Simulation summary

1. Si dangling bond back-bonded to three Si atoms near the HfSiO₄/Si(001) interface, 0.7 Å into the silicon from its upper (001) interface with HfSiO₄ (interface 1): HISS (remark: one site in one model; the same calculation in HSE06 failed its lab check) transition level above valence band of Si (+1/0) 0.24 eV, transition level above valence band of Si (0/-1) 1.30 eV
2. H interstitial close to the Si(001)/Si₄O₅N₂ interface, depth 5.5 Å in Si (interface 1), bonded to 2 Si in charge state +1 and to 1 Si in charge state -1: DFT-r2SCAN (remark: one site in one model; a metastable level in HSE06; the same calculation in HSE06 missed its lab check) transition level above valence band of Si (+1/0) 0.59 eV
3. N vacancy close to the Si(111)/Si₃N₄ interface, 3.6 Å from interface 2 in a-Si₃N₄, coordinated by 3 Si: DFT-r2SCAN (remark: one site in one model; one charge is only metastable; the glass itself may hold the carrier; includes a wider rearrangement of the stack; its rebonding leaves an atom further out short of a bond; not converged with the cell's size; the same calculation in HSE06 missed its lab check) transition level above valence band of Si (+3/+1) -0.51 eV, transition level above valence band of Si (+1/-1) 0.87 eV
4. near-interface Si vacancy in a pseudomorphic Si₀.₇₅Ge₀.₂₅/Si(001) heterostructure, 4.8 Å from interface 1 on the Si₀.₇₅Ge₀.₂₅ side, site with 4 Si neighbors: DFT-HSE06 (remark: one site in one model; one charge is only metastable; the defect moves or rebonds away from this site; includes a wider rearrangement of the stack; this method missed its lab check) transition level above valence band of Si (+1/0) 0.05 eV, transition level below conduction band of Si (+1/0) 1.08 eV
5. •Si≡O3 defect near the SiO₂/Si(110) interface, within non-crystalline SiO₂, 4.3 Å from interface no. 2: DFT-r2SCAN (remark: one site in one model; the same calculation in HSE06 missed its lab check) transition level above valence band of Si (+1/0) 0.54 eV
6. a Si dangling bond (backed by two Si and one O) with P in place of the Si near the interface of HfO2 on Si(001), 0.6 Å into the Si from interface 2, the lower (001) face of Si against HfO2: HISS (remark: one site in one model; one charge is only metastable; the same calculation in HSE06 missed its lab check) transition level above valence band of Si (+1/0) -0.27 eV
7. N(Si)2 dangling-bond defect near the Si(001)/Si₂N₂O interface, within non-crystalline Si₂N₂O, 4.6 Å from interface no. 1: HISS (remark: one site in one model; one charge is only metastable; the same calculation in HSE06 missed its lab check) transition level above valence band of Si (0/-1) -0.06 eV
8. trivalent silicon defect bonded to three Si atoms near the interface of ZrO₂/SiO₂ on Si(001), 0.7 Å deep in Si, interface 4, bottom Si(001)/SiO₂ interface: DFT-r2SCAN (remark: one site in one model; the same calculation in HSE06 failed its lab check) transition level above valence band of Si (0/-1) 0.54 eV
9. vacant O site near the interface of the Hf₀.₅Zr₀.₅O₂/SiO₂ stack on the (001) face of Si, 0.8 Å into the amorphous SiO2 from interface 3, the second interface of SiO2 with Hf0.5Zr0.5O2, at a site bonded to 1 Hf + 1 Si + 1 Zr: HISS (remark: one site in one model; the defect moves or rebonds away from this site; not converged with the cell's size; the same calculation in HSE06 missed its lab check) transition level above valence band of Si (+2/0) 0.04 eV
10. Si dangling bond back-bonded to three Si atoms near the Al₂O₃/Si(001) interface, 0.6 Å deep in Si, interface 2, bottom Si(001)/Al₂O₃ interface: DFT-HSE06 (remark: one site in one model; this method failed its lab check) transition level above valence band of Si (+1/0) 0.02 eV, transition level below conduction band of Si (+1/0) 1.10 eV, transition level above valence band of amorphous Al2O3 (+1/0) 3.45 eV, transition level below conduction band of amorphous Al2O3 (+1/0) 1.99 eV, transition level above valence band of Si (0/-1) 0.76 eV, transition level below conduction band of Si (0/-1) 0.37 eV